compound; symmetry; theory; result
Hf3PtCu2Zn3; P-62m; r2SCAN meta-GGA; formation enthalpy -0.42 eV per atom
SrIrPtGe2; P4/nmm; r2SCAN meta-GGA; "imaginary part of the interband dielectric function at 0.5 eV 31; imaginary part of the interband dielectric function at 0.75 eV 46; imaginary part of the interband dielectric function at 1 eV 31; imaginary part of the interband dielectric function at 1.25 eV 24; imaginary part of the interband dielectric function at 1.5 eV 30; imaginary part of the interband dielectric function at 2 eV 16"